Compound, Symmetry, Case, Method, Remark, Substitution energy E_sub [eV]
Co1 Ni1 Pt2 Si4, Pm, "Cu substitutional on Ni, substituted fraction x = 1/4", r2SCAN, -, 1.34
Al1 Sc1 Se3, P3m1, "Cd substitutional on Al, substituted fraction x = 1/7", rev-vdW-DF2, doubtful, 1.01
fluorite-type platinum dialuminide, Fm-3m, "Sn substitutional on Al, substituted fraction x = 1/16", PBE, doubtful: it includes the strain energy of another functional's geometry, 0.87
Ge1 Sc2 Te4, I-4m2, "Al substitutional on Ge, substituted fraction x = 1/5", r2SCAN, -, -0.24